RPBE gives the (110) surface of Heusler Co2SnZr an E_ads(O) from RPBE of -1.51 eV, an E_ads(C) from RPBE of 1.09 eV and a RPBE adsorption energy difference E_ads(C) − E_ads(O) of 2.601 eV.
RPBE predicts that the (101) surface of InZr (space group P4/mmm, No. 123) has an E_ads(O) from RPBE of -1.93 eV.
RPBE gives the (001) surface of AgFe4 (space group Fmmm, No. 69) an E_ads(O) from RPBE of 0.01 eV, an E_ads(C) from RPBE of 1.53 eV and a RPBE adsorption energy difference E_ads(C) − E_ads(O) of 1.521 eV.
RPBE predicts that NbW4 (space group C2/m, No. 12) has an E_ads(O) from RPBE of -1.80 eV.
RPBE gives the (010) surface of Co3Fe2Si (space group Cmmm, No. 65) an E_ads(O) from RPBE of -0.382 eV.
RPBE predicts that the (001) surface of Fe5Si3Zr (space group P4/mmm, No. 123) has an E_ads(O) from RPBE of -1.204 eV.
RPBE gives the (010) surface of MgRuSn2 (space group Cmcm) an E_ads(O) from RPBE of -0.51 eV, a RPBE adsorption energy of CO of -0.64 eV and a RPBE-calculated ΔE_ads(O) − ΔE_ads(CO) of 0.13 eV.
RPBE gives the (110) surface of GeTa3 (space group I-4, No. 82) an E_ads(O) from RPBE of -2.217 eV.
RPBE predicts that the (112) surface of Al2Au2Ce (space group P4/nmm, No. 129) has an E_ads(O) from RPBE of -2.122 eV.
RPBE gives the (114) surface of CeNi2Si3 (space group I4/mmm, No. 139) an E_ads(O) from RPBE of -0.99 eV, an E_ads(C) from RPBE of 2.12 eV and a RPBE adsorption energy difference E_ads(C) − E_ads(O) of 3.11 eV.
RPBE gives Ga3Ge (space group Fm-3m) (remark: +0.07 eV on another face) an E_ads(O) from RPBE of 0.38 eV and a RPBE-calculated ΔE_ads(O) − ΔE_ads(CO) of 0.39 eV.
RPBE gives the (01-12) surface of CoO2Pt (space group R-3m, No. 166) an E_ads(O) from RPBE of 2.02 eV, an E_ads(Cl) from RPBE of -0.19 eV and a RPBE adsorption energy difference E_ads(O) − E_ads(Cl) of 2.21 eV.
RPBE gives the (0001) surface of kagome FeSn (space group P6/mmm) an E_ads(O) from RPBE of -0.149 eV.
RPBE gives the (110) surface of UFe4Al8 (space group I4/mmm) an E_ads(O) from RPBE of -1.31 eV, an E_ads(N) from RPBE of -0.13 eV and a RPBE adsorption energy difference E_ads(N) − E_ads(O) of 1.185 eV.
RPBE gives the (110) surface of Ge7Ni16Zr6 (space group Fm-3m, No. 225) an E_ads(O) from RPBE of -2.49 eV, a RPBE adsorption energy of CO of -1.81 eV and a RPBE-calculated ΔE_ads(O) − ΔE_ads(CO) of -0.67 eV.
RPBE gives the (10-10) surface of Pt2Sn3 (space group P6_3/mmc, No. 194) (slab: large) an E_ads(O) from RPBE of 1.31 eV, a RPBE adsorption energy of CO of -0.59 eV and a RPBE-calculated ΔE_ads(O) − ΔE_ads(CO) of 1.894 eV.
RPBE gives the (31-1) surface of Hf2N3Ti2 (space group C2/m, No. 12) an E_ads(O) from RPBE of -2.162 eV.
RPBE predicts that the (121) surface of NdNiO3 (space group Pnma) has an E_ads(O) from RPBE of 2.318 eV, a RPBE adsorption energy of OOH of 3.56 eV and a RPBE-calculated ΔE_ads(O) − ΔE_ads(OOH) of -1.24 eV.
RPBE gives the (110) surface of CoGaMn (space group I4mm, No. 107) an E_ads(O) from RPBE of 0.08 eV.
RPBE gives the (010) surface of Pd6S (space group P2_1/c, No. 14) (slab: large) an E_ads(O) from RPBE of 1.47 eV, a RPBE adsorption energy of OOH of 4.20 eV and a RPBE-calculated ΔE_ads(O) − ΔE_ads(OOH) of -2.73 eV.
RPBE gives the (0001) surface of Co7Er3Mn2 (space group R-3m, No. 166) an E_ads(O) from RPBE of -1.32 eV, an E_ads(C) from RPBE of 0.89 eV and a RPBE adsorption energy difference E_ads(C) − E_ads(O) of 2.209 eV.
RPBE predicts that the (010) surface of AuGeP3Si (space group Cm, No. 8) has an E_ads(O) from RPBE of -0.16 eV, a RPBE adsorption energy of CO of -0.08 eV and a RPBE-calculated ΔE_ads(O) − ΔE_ads(CO) of -0.08 eV.
RPBE gives the (110) surface of Al4ErMo2 (space group I4/mmm, No. 139) an E_ads(O) from RPBE of -1.56 eV, an E_ads(C) from RPBE of 1.56 eV and a RPBE adsorption energy difference E_ads(C) − E_ads(O) of 3.12 eV.
RPBE gives the (111) surface of LaCoPO (space group P4/nmm) an E_ads(O) from RPBE of -1.24 eV, an E_ads(N) from RPBE of -1.05 eV and a RPBE adsorption energy difference E_ads(N) − E_ads(O) of 0.19 eV.
RPBE predicts that the (10-10) surface of Ag2BaPd3 (space group P6/mmm, No. 191) has an E_ads(O) from RPBE of 0.95 eV.
RPBE predicts that the (001) surface of Mn3Ru (space group Cmcm, No. 63) has an E_ads(O) from RPBE of -1.18 eV, an E_ads(N) from RPBE of -1.05 eV and a RPBE adsorption energy difference E_ads(N) − E_ads(O) of 0.129 eV.
RPBE predicts that the (0001) surface of Na5Sn2 (space group R-3m, No. 166) (remark: relaxed again to a volume 10% larger than its try's) has an E_ads(O) from RPBE of -0.35 eV, a RPBE adsorption energy of OH of -1.63 eV and a RPBE-calculated ΔE_ads(O) − ΔE_ads(OH) of 1.28 eV.
RPBE predicts that the (111) surface of In2Ir2O7 (space group Fd-3m, No. 227) has an E_ads(O) from RPBE of 1.221 eV, a RPBE adsorption energy of OOH of 2.97 eV and a RPBE-calculated ΔE_ads(O) − ΔE_ads(OOH) of -1.75 eV.
RPBE gives the (130) surface of Cu2Ge3Hf3 (space group Cmcm, No. 63) an E_ads(O) from RPBE of -2.92 eV, a RPBE adsorption energy of CO of -1.85 eV and a RPBE-calculated ΔE_ads(O) − ΔE_ads(CO) of -1.08 eV.
RPBE predicts that the (11-20) surface of CuLuSn (space group P6_3mc, No. 186) (slab: large) has an E_ads(O) from RPBE of -2.054 eV.
RPBE predicts that the (111) surface of Co (space group Fm-3m) has an E_ads(O) from RPBE of 0.025 eV.
RPBE predicts that the (001) surface of ZrNb (space group P4/nmm) (slab: large) has an E_ads(O) from RPBE of -2.45 eV.